| formula | functional | formation energy per atom [eV/atom] | experiment |
|---|---|---|---|
| orthorhombic arsenic(V) oxide | vdW-DF2 | -1.00 | formation enthalpy = -221.1 kcal/mol (298 K) |